| Compound | Symmetry | Method | Remark | Result |
|---|---|---|---|---|
| Ta8Nb3 | C2/m | r²SCAN | metallic, and in good metals electrons carry most of the heat | bulk over shear modulus 3.39; longitudinal sound speed 4.34 km/s; transverse sound speed 2.00 km/s; mean sound speed 2.25 km/s; Debye temperature 255 K; minimum lattice thermal conductivity 0.67 W/(m K) |
| monoclinic RhMgBi2O6 | P21/c | r²SCAN | - | states at the Fermi level per eV per atom of its element (Bi 6s) 0.050; states at the Fermi level per eV per atom of its element (Bi 6p) 0.039; states at the Fermi level per eV per atom of its element (Rh 4d) 0.99; states at the Fermi level per eV per atom of its element (O 2p) 0.18 |
| Ta4CuGe | I422 | r²SCAN | - | absorption of a small sphere in water (400 to 700 nm) 12 μm²/μm³; absorption of a small sphere in water (700 to 1350 nm) 4.8 μm²/μm³ |
| tetragonal Ga10ZnLa2 | I4/mmm | r²SCAN | - | states at the Fermi level per eV per atom of its element (La 5d) 0.33; states at the Fermi level per eV per atom of its element (La 4f) 0.14; states at the Fermi level per eV per atom of its element (Zn 3d) 0.011; states at the Fermi level per eV per atom of its element (Ga 4s) 0.059; states at the Fermi level per eV per atom of its element (Ga 4p) 0.16 |
| monoclinic UPb2CaS6 | P21/c | r2SCAN+rVV10 | - | electrons per atom (filled shells, S 3p) 4.6; band centre from the valence band top (filled shells, S 3p) -1.79 eV |
| tetragonal GaIrRhHf | I-4m2 | r²SCAN | - | volume 15 Å³/atom |
| hexagonal Al3Hf4 | P6/mmm | r²SCAN | - | resistivity times mean free path along worst axis 33.7 ×10⁻¹⁶ Ω m² |
| monoclinic BeCe2SiC | P21/m | r²SCAN | - | band centre from the Fermi level (filled shells, C 2p) -2.06 eV |